Simulation summary

Task: estimate the r2SCAN+rVV10 result for the band of the bend of NH bonded to Al and Hf (the higher in wavenumber of 2 such; one mode per cell) at the reacting site after the step N-H* + HfCl4 → N-HfCl3* + HCl on AlN(10-10), with one NH2 on each top Al and one H on each top N (0.9 nm² cell) (remark: noisy force constants; the product may have lower forms).
Answer: harmonic wavenumber 977 1/cm

Q: What does PBE0-D3(BJ)//ωB97X-D3(BJ) give for gaseous AsBr3 (name: arsenic tribromide) (remark: not checked against measurements)?
A: The adiabatic ionization energy (AIE) is 9.63 eV, the EA (vertical) is 0.74 eV, the AEA is 2.04 eV and the VDE (anion) is 3.81 eV.

Q: What does GGA-PBEsol give for an adsorbed rhodium cluster of 6 atoms on the clean Ta-terminated θ-TaN(0001) surface (adsorption only, no surface reaction) (remark: the same calculation in r2SCAN+rVV10 missed its lab check; a larger cell may hold a lower, longer shape)?
A: The energy of the heaped or upright form less the flat-lying form is 3.99 eV.

Task: estimate the r2SCAN+rVV10 result for the P21/c monoclinic phase of HfO$_{2}$ with Si dopants occupying 6.25% of cation sites (epitaxially strained to the (111) plane of the polar phase at -1% biaxial strain, in its own lowest-energy orientation, single Hf$_{30}$Si$_{2}$O$_{64}$ SQS) (remark: not checked against measurements; the monoclinic phase is strongly distorted).
Answer: shortest lattice parameter of the pseudocubic cell 5.003 Å, middle pseudocubic lattice parameter 5.138 Å and longest pseudocubic lattice constant 5.364 Å